[PET-OMat-S (machine-learned potential)] La₃N₂Sn [I4/mmm, no. 139]: ΔHf = -1.14 eV atom⁻¹